DFT results

triclinic Ca5FeSi6O18 [P-1], (001)-oriented surface, Si termination above 2 O / r²SCAN+U / local magnetic moment of the topmost Fe atoms: 3.44 Bohr magnetons
Ca4C3S [R3m] / r²SCAN+rVV10 / exfoliation energy normalised by in-plane area: 88.9 meV/Å² / exfoliation energy: 155 meV/atom / exfoliation energy relative to a lower-energy bulk stacking: 89.9 meV/Å² / monolayer density of states at the Fermi level: 0.62 per eV per atom / ΔV_vac across the monolayer: 0.04 eV
chalcopyrite In0.5Ga0.5As, neutral Va_In, in the indium-rich limit / r²SCAN+rVV10 / formation energy before relaxation: 4.27 eV
corundum (Al2O3), Hf_Al–Si_Al center / HSE06 hybrid DFT / ε(+2/0) − Ev: 5.47 eV / Ec − ε(+2/0): 2.64 eV / ε(0/-2) − Ev: 7.38 eV / Ec − ε(0/-2): 0.73 eV
orthorhombic CaRuO4 [Pbcn] / r2SCAN meta-GGA / net spin moment: 0.00 μB/atom
InAlN2 [I-42d], Mg on In's site / r²SCAN with HSE06 band edges (remark: further charges may be stable) / emission FWHM at 300 K for electron capture in charge state 0: 0.48 eV
triclinic C20H10F2N2O2 [P-1], Va_O, μi fixed by the host's decomposition phases / r²SCAN+rVV10 with HSE06 band edges (remark: Its formation energy is below zero at every Fermi level, so either the crystal takes up this defect in bulk, or a competing phase that would limit it isn't listed) / formation energy with the Fermi level at midgap: -0.30 eV
zincblende BN, W_i diffusion, q = +2 / HSE06 hybrid DFT (remark: r2SCAN's value in the smaller cell, where this and the later corrections are taken, differs from the larger cell's by 0.29 eV; this method missed its lab check) / migration energy for three-dimensional diffusion: 2.17 eV
monoclinic AgAlGe2O6 [C2/c], Ge_Al / r²SCAN with HSE06 band edges / number of unpaired electrons per defect of charge +1: 0.00 / number of unpaired electrons per defect of charge 0: 1 / number of unpaired electrons per defect of charge -1: 0.00
schafarzikite-type ZnSb2O4, H_i, in the growth regime where the defect forms most readily / r²SCAN with HSE06 band edges / energy of formation for net charge +1 with the electron chemical potential at the VBM: -1.06 eV / energy of formation for net charge -1 with the electron chemical potential at the VBM: 4.42 eV
Ti4Zn3Ga [Pmmm], (100) surface, ending in 4 Ti over Zn3Ga and, on the other side, ending in Zn3Ga over 4 Ti / r2SCAN meta-GGA / average surface energy: 2.08 J m⁻² / average tensile surface stress (τ11 + τ22)/2: 0.6 N/m
double perovskite La2ZnPtO6, Al_Zn / DD-RSH-CAM / ε(+1/0) − Ev: 2.90 eV / Ec − ε(+1/0): 1.36 eV / ε(0/-1) − Ev: 3.20 eV / Ec − ε(0/-1): 1.06 eV